HSE06 predicts that Ga2Al6As6BiSb (space group Cm, No. 8) has a calculated band gap of 0.36 eV.